Calculated properties

compound & space group & case & method & remark & mean Fermi velocity [×10⁵ m/s] \\
\hline
Co2PdTa4Se12 & C2/m & r2SCAN structure, axes b < a < c & LAK & without dispersion, so weakly bound layers or chains may lie too far apart; its Fermi surface is small, so slight doping could change this greatly & 4.96 \\